r²SCAN run on FeNiRh4Al2 (P4/mmm), (101) surface, ending in half a plane of Rh over FeNi and, on the other side, ending in half a plane of Rh over 2 Al finished: mean surface energy = 2.63 J/m², mean tensile surface stress averaged over directions = 2.4 N/m
r2SCAN+rVV10 run on ZnBeTe₂(101) surface (#122), a half-occupied layer of Te termination above Zn finished: mean surface energy = 0.78 J/m², filled surface states above valence top = 0.60 eV, empty surface states below conduction bottom = 0.33 eV, mean tensile surface stress averaged over directions = 0.2 N/m
r²SCAN run on WC-type zirconium monotelluride(101̄0) surface, Zr termination above Te and, on the other side, Te termination above Zr finished: mean surface energy = 1.29 J/m², mean tensile surface stress averaged over directions = 0.6 N/m
r2SCAN+rVV10 run on BaSrTeSe(101̄1) surface (#160), a half-occupied layer of Ba termination above Se and, on the other side, a half-occupied layer of Ba termination above Te finished: mean surface energy = 0.71 J/m², mean tensile surface stress averaged over directions = 0.1 N/m
r2SCAN+rVV10 run on Cd2Sn2Sb3As (C2), (110) surface, ending in Sb over Cd and, on the other side, ending in Cd over As finished: mean surface energy = 0.61 J/m², mean tensile surface stress averaged over directions = 1.0 N/m
r²SCAN run on ZrPtZn₅(001) surface (#123), 2 Zn termination above Pt and, on the other side, ZrZn termination above 2 Zn finished: mean surface energy = 1.43 J/m², mean tensile surface stress averaged over directions = 0.9 N/m
r²SCAN run on Ni2MnGa (Fm-3m), (111) surface, ending in half a plane of Ni over Mn and, on the other side, ending in half a plane of Ni over Ga finished: mean surface energy = 1.99 J/m², mean tensile surface stress averaged over directions = 2.3 N/m
r²SCAN run on Ti₂Fe₂RhIrAl₂(100) surface (#115), TiFeIrAl termination above TiFeRhAl and, on the other side, TiFeRhAl termination above TiFeIrAl finished: mean surface energy = 2.83 J/m², mean tensile surface stress averaged over directions = 2.8 N/m